Simulation summary

We ran ωB97X-D3(BJ) on an intermediate minimum on the potential energy surface for the gas-phase ligand exchange TiI4 + AlH(CH3)2 → TiHI3 + Al(CH3)2I (S = 0, new bonds formed and old bonds not yet broken) and found that its entropy at 298 K and 1 bar relative to the separated reactants is -162.4 J/(mol K), its Ti-Al distance (additional bond between the two reactants) is 3.09 Å, its Ti-Al Mayer bond order (additional bond between the two reactants) is 0.20 and its total Hirshfeld charge on the first reactant's atoms is 0.05 e.
When the precursor complex in the gas-phase ligand metathesis of SiH2Cl2 with AlH3 giving SiH3Cl and AlH2Cl (S = 0) is calculated with ωB97X-D3(BJ), the entropy at 298 K and 1 bar relative to the separated reactants is -130.2 J/(mol K) and the total Hirshfeld charge on the first reactant's atoms is 0.17 e.
When the post-reaction complex of the ligand exchange NbI5 + AlH(CH3)2 → NbHI4 + Al(CH3)2I in the gas phase (S = 0) is calculated with ωB97X-D3(BJ), the entropy at 298 K and 1 bar relative to the separated reactants is -178.0 J/(mol K), the I-Al distance (additional bond between the two reactants) is 2.64 Å, the I-Al Mayer bond order (additional bond between the two reactants) is 0.61 and the total Hirshfeld charge on the first reactant's atoms is 0.07 e.
We ran ωB97X-D3(BJ) on an intermediate in the homogeneous gas-phase conversion of MoO2I2 and N2H4 into MoO2(NH2NH)I and HI via protolysis (S = 0, reacting bonds present: only the original H-N and the newly formed Mo-N) and found that its entropy at 298 K and 1 bar relative to the separated reactants is -163.9 J/(mol K), its I-H distance (additional bond between the two reactants) is 2.29 Å, its I-H Mayer bond order (additional bond between the two reactants) is 0.30 and its total Hirshfeld charge on the first reactant's atoms is -0.38 e.
We ran ωB97X-D3(BJ) on the reactant complex of the gas-phase ligand exchange Ru(C2H5)Cp(CO)2 + AlCl3 → Ru(C2H5)Cl(CO)2 + AlCpCl2 (singlet) and found that its entropy at 298 K and 1 bar relative to the separated reactants is -172.7 J/(mol K), its C-Al distance (additional bond between the two reactants) is 2.28 Å, its C-Al Mayer bond order (additional bond between the two reactants) is 0.41, its H-Al distance (shorter additional bond between the two reactants) is 1.99 Å, its H-Al Mayer bond order (shorter additional bond between the two reactants) is 0.18 and its H-Al distance (longer additional bond between the two reactants) is 2.09 Å.
When the initial complex formed by YCl3 and SiH4 en route to Y(SiH3)Cl2 and HCl via gas-phase silylation (S = 0) is calculated with ωB97X-D3(BJ), the entropy at 298 K and 1 bar relative to the separated reactants is -119.5 J/(mol K) and the total Hirshfeld charge on the first reactant's atoms is -0.22 e.
We ran ωB97X-D3(BJ) on the reactant complex of the gas-phase abstraction SiH2Cl2 + O → SiHCl2 + OH (triplet) and found that its entropy at 298 K and 1 bar relative to the separated reactants is -93.3 J/(mol K), its total Hirshfeld charge on the first reactant's atoms is -0.04 e and its net spin population on the first reactant's atoms is 0.04.
We ran ωB97X-D3(BJ) on an intermediate in the homogeneous gas-phase conversion of PtCl2(CO)2 and CH3OH into Pt(CH3O)Cl(CO)2 and HCl via protolysis (S = 0, reacting bonds present: only the original H-O and the newly formed Pt-O) and found that its entropy at 298 K and 1 bar relative to the separated reactants is -154.8 J/(mol K) and its total Hirshfeld charge on the first reactant's atoms is -0.13 e.